[PBE0-D3(BJ)] gas-phase reaction Ga(OH) → Ga + OH: Ga-O distance to the leaving ligand in the reactant = 1.805 Å, total Wiberg-Mayer bond order to the leaving ligand = 0.97, relaxed force constant of the bond that breaks = 294 N/m, Bader charge on the leaving ligand in the reactant = -0.70 e, electronic dissociation energy to unrelaxed fragments = 452 kJ/mol
[PBE0-D3(BJ)] gas-phase reaction Ga(OAc) → Ga + OAc: Ga-O distance to the leaving ligand in the reactant = 2.127 Å, total Wiberg-Mayer bond order to the leaving ligand = 0.79, Bader charge on the leaving ligand in the reactant = -0.75 e, electronic dissociation energy to unrelaxed fragments = 461 kJ/mol